DFT results

At the GGA-PBEsol level, hexagonal close-packed elemental ruthenium(10-10) (9.4 Å film) shows a near-Fermi-level density of states (DOS, window half-width ≈ 0.2 eV) of 1.379 states/eV per atom.
At the GGA-PBE level, an antimony dopant on a tin site (SbSn) (site 2 of 2) in Sn₈AuPd (C2, no. 5) (1 in 24) shows a near-Fermi-level density of states (DOS, window half-width ≈ 0.4 eV) of 0.401 states/eV per atom.